DFT results

TM run on Sn4O in Pm-3m finished: ΔE_f = -0.4 eV atom⁻¹
DFT-LDA run on CdZnGe2Bi4 in I-4 (remark: doubtful: it includes the strain energy of another functional's geometry) finished: ΔE_f = 0.2 eV atom⁻¹
HSE06 hybrid DFT run on Y2Ni4SnSi3 in Amm2 finished: ΔE_f = -0.8 eV atom⁻¹
r2SCAN meta-GGA run on TaGaF6 in Fm-3m finished: ΔE_f = -3.0 eV atom⁻¹
HSE06 hybrid DFT run on AgBSeS in Cc (remark: doubtful: it relaxed to a cell whose proportions differ from the given one's by over 8%) finished: ΔE_f = -0.2 eV atom⁻¹
r2SCAN meta-GGA run on Sn5SiGe2 in Cm finished: ΔE_f = 0.1 eV atom⁻¹
DFT (PBEsol) run on RhCu7 in P4/mmm finished: ΔE_f = 0.0 eV atom⁻¹
r2SCAN+SOC run on Zr4AuAlN2 in P-6m2 finished: ΔE_f = -1.2 eV atom⁻¹